Calculated properties

Within HSE06, BaMg2(AsO4)2 (space group R-3) is found to have a calculated band gap Eg of 5.8 eV. Within r²SCAN+rVV10, a (001)-oriented surface of Ce2BiN (space group P4/nmm, tetragonal) is found to have a work function of 3.0 eV. Ti2SnO6 (space group P42/mnm, tetragonal) was studied in HSE06, where its calculated minimum direct energy gap equals 3.32 eV, its calculated band gap with SOC equals 3.32 eV, its crystal density equals 5.27 g/cm³ and its decomposition energy ΔEd (compound minus competing phases) equals 50 meV/atom. A (120)-oriented surface of Nb6Mo5Os (space group Immm, orthorhombic) was studied in r²SCAN, where its work function equals 3.9 eV.